DFT results

Ga6LaNi4 (P-6m2, hexagonal) by r2SCAN meta-GGA -> bulk modulus B 125 GPa
N8Sc3Ti5 (R-3m, rhombohedral) by HSE06 hybrid DFT -> bulk modulus B 274 GPa
GeSi12C3 (Cm), B substituting for C (site 1 of 3), 1 in 6 by DFT (PBEsol) -> lattice constant a 24.27 Å, cell length b 3.469 Å, length of lattice vector c 6.281 Å, average distance from the dopant site to its 4 nearest neighbors 2.029 Å, ΔV_atom/V_atom 0.773 %
PdTl2F6 (P-3m1), (10-11) surface, 10.4 Å film by HLE16 -> computed band gap 1.73 eV
MgO6Sc2Sn, (10-10)-oriented slab, roughly 9 angstroms thick, using the ordered phase's crystallographic axes, outermost scandium atoms replaced by aluminum by DFT (PBEsol) -> mean NN distance 1.970 Å, thickness d from the bottommost to the topmost atom 7.291 Å, first-neighbor distance from a substitutional site to the film's host atoms 1.727 Å
Ti2Nb (I4/mmm), (001) surface, 8.7 Å film by HSE06 hybrid DFT -> density of states within about 0.2 eV of the Fermi energy 1.099 states/eV per atom
AgAu (Pmma, orthorhombic) by vdW-DF-cx -> density of states within about 0.2 eV of the Fermi energy 0.274 states/eV per atom, average band velocity magnitude at E_F 12.20 10⁵ m/s
AlNb5W4 (P4/mmm, tetragonal), neutral Nb-site vacancy (next to 4 Al, 6 Nb and 4 W), 40-site supercell by r2SCAN meta-GGA -> density of states within about 0.4 eV of the Fermi energy 0.669 states/eV per atom